{"formula": "Y₂Rh₃Au", "sg": "R-3m", "case": "neutral yttrium-on-rhodium antisite (YRh), 24-atom cell, from the pure elements", "xc": "r2SCAN", "E_f [eV]": 1.37}
{"formula": "Ti₂Sn₃SSe₉", "sg": "Cm", "xc": "PET-OMAD-S (machine-learned potential)", "remark": "doubtful: it includes the strain energy of another functional's geometry", "E_form [eV/atom]": -0.60}
{"formula": "Co₃Ni", "sg": "Pm-3m", "case": "(111) slab, 8.0 Å film", "xc": "LDA", "workfunction [eV]": 5.15}
{"formula": "HfPd2Ag", "sg": "P4/mmm", "case": "(110) surface, 9.6 Å film", "xc": "r2SCAN", "calculated energy gap [eV]": 0.00}
{"formula": "SnGe₆Si", "sg": "R3m", "case": "aluminum-for-germanium substitution (AlGe) (site 1 of 6), 1 in 24", "xc": "PBEsol", "D(E) averaged from about 0.4 eV below to about 0.4 eV above EF [states/eV per atom]": 0.127}
{"formula": "BaClBr", "sg": "Pnma", "case": "neutral barium monovacancy (VBa), 24-atom cell", "xc": "HSE06", "calculated width of the largest electronic gap close to EF [eV]": 3.079, "calculated ε(lowest unoccupied) − ε(highest occupied) [eV]": 3.079}
{"formula": "Bi₂OSF₂", "sg": "Pmc2₁", "case": "(110) slab, 10.3 Å film", "xc": "HSE06", "calculated minimum direct band gap [eV]": 3.338}
{"formula": "Mg₁₄NbBi", "sg": "P-6m2", "xc": "vdW-DF2", "D(E) averaged from about 0.4 eV below to about 0.4 eV above EF [states/eV per atom]": 0.500}